DFT (PBE) predicts that the Hf2CN (110) surface in P4/mmm, no. 123 (t_film = 4.5 Å) has a work function of 2.53 eV.
DFT (PBEsol) predicts that the MoSi2-type Au2Al (001) surface (t_film = 17.5 Å) has a density of states within about 0.2 eV of the Fermi level of 0.252 states/eV per atom.
r2SCAN meta-GGA gives LiNbO3-type ZnSnO3 in R3c a theoretical widest gap near the Fermi level of 1.969 eV and a theoretical gap between filled and empty levels of 1.969 eV. Experiment gives it a band gap of 3.4 eV.
PET-OMat-S (machine-learned potential) predicts that In2CS in R3m has an elastic constant C44 of 21.09 GPa.
DFT (PBEsol) predicts that AlIn3P2AsSb in Pm, no. 6 has a highest zone-centre vibration of the computed cell of 367.8 cm⁻¹ and an energy of mixing from In4P2AsSb and Al4P2AsSb in the Pm structure of 16.50 meV/atom.
DFT (PBEsol) gives the SrCd2PSb (11-20) surface in P3m1, no. 156 (t_film = 4.5 Å) an electron affinity of 3.32 eV.
DFT (PBE) predicts that the Sr2MoRuO6 (100) surface in I4/m, no. 87 (t_film = 8.4 Å) has an ionization energy of 4.01 eV.
PBE+D3(BJ) predicts that a neutral Ga-on-In antisite (site 1 of 2) in In2Ga2AlAs5 in R3m (40-atom cell, from the pure elements) (remark: doubtful: it includes the strain energy of another functional's geometry) has a defect formation energy of -0.46 eV.